{"compound": "La2PtCu", "space_group": "Amm2, orthorhombic", "method": "DFT (PBEsol)", "transverse speed of sound in a polycrystal [km/s]": 1.326, "elastic Debye temperature [K]": 154.4}
{"compound": "ScSbO4", "space_group": "Cmmm, orthorhombic", "method": "DFT (LDA)", "transverse speed of sound in a polycrystal [km/s]": 4.211, "elastic Debye temperature [K]": 620.7}